{"compound": "L12 Au₃Cu", "system": "under biaxial strain of -2% in the (110) plane", "method": "DFT-PBEsol", "energy relative to the unstrained cell [meV/atom]": 6.711, "mean in-plane stress, positive in tension [GPa]": -3.469}
{"compound": "Cd₄Hg₂SeSTe₄", "space_group": "C222, no. 21", "system": "under biaxial strain of +1% in the (001) plane", "method": "PET-OMat-S+D3(BJ) (machine-learned potential)", "energy relative to the unstrained cell [meV/atom]": 0.712, "mean in-plane stress, positive in tension [GPa]": 0.350}
{"compound": "Ag₃GeF₇", "space_group": "R3m, no. 160", "system": "ε = +3% along [112̄0], all other strain components zero", "method": "DFT-PBEsol", "energy relative to the unstrained cell [meV/atom]": 2.997, "uniaxial stress, positive in tension [GPa]": 2.432}
{"compound": "InGaZnO₄ (IGZO)", "space_group": "R3m, no. 160", "system": "under biaxial strain of -1.5% in the (112̄0) plane", "method": "DFT (r2SCAN)", "energy relative to the unstrained cell [meV/atom]": 4.257, "mean in-plane stress, positive in tension [GPa]": -3.712}